First-principles data

- PtSn2Se4S2 (C2/m): HSE06+D3 electron effective mass 0.36 m_0
- BaCaCdSb2 (Cmc21): DFT-r2SCAN electron effective mass 0.29 m_0
- RhInF6 (C2/m), two-dimensional crystal, 1 layer thick: rVV10 electron effective mass 1.58 m_0
- BeMgSi2P4 (I-4): DFT-PBEsol electron effective mass 0.42 m_0
- Al2BP2As (I-4m2): r2SCAN+D4+SOC electron effective mass 0.34 m_0
- SnAl2MgO6 (R3): DFT-PBEsol electron effective mass 0.36 m_0
- CoCuK2H6 (P-3m1): DFT (LDA) electron effective mass 0.79 m_0
- AlCo2Ta2Sb (I-42d): LDA+U (remark: doubtful) electron effective mass 1.02 m_0
- Ga4Al6P2Sb3As5 (C2): TASK (remark: doubtful) electron effective mass 0.21 m_0
- V2Zn2MgO8 (C2/m): DFT-PBEsol (remark: doubtful) electron effective mass 4.97 m_0
- K2AuI5 (C2/m): DFT-PBEsol (remark: doubtful) electron effective mass 0.10 m_0
- Hf4ZrSnN8 (Amm2): DFT-r2SCAN electron effective mass 0.43 m_0
- Zn2CdPbSe4 (I-4): r2SCAN+SOC electron effective mass 0.32 m_0
- TeAsCl (P3m1), two-dimensional crystal, 2-layer-thick film: HSE06+D3(BJ) electron effective mass 0.20 m_0
- BiIrS (Pca2_1): DFT-PBEsol electron effective mass 0.86 m_0
- AlAgTeSe (I2_12_12_1): DFT-PBEsol electron effective mass 0.10 m_0
- Mg2Zn4Se4TeS (Cm): WC electron effective mass 0.13 m_0
- Zn2HgS3 (R3m): DFT-r2SCAN electron effective mass 0.14 m_0
- GaKH2 (Cmcm): DFT-PBEsol electron effective mass 0.13 m_0
- Zn2CdO3 (Cmc2_1): DFT-PBEsol (remark: doubtful: the gap is so narrow that the bands may be inverted) electron effective mass 0.06 m_0
- BiMgO3 (R-3): DFT-r2SCAN electron effective mass 0.68 m_0
- Hg2ZnCdSTe3 (Amm2): DFT-HSE06 electron effective mass 0.07 m_0
- Pb2SSe (Pmn2_1): GLLB-SC (remark: doubtful) electron effective mass 0.19 m_0
- In3AlPAsSb2 (Amm2): DFT-HSE06 electron effective mass 0.06 m_0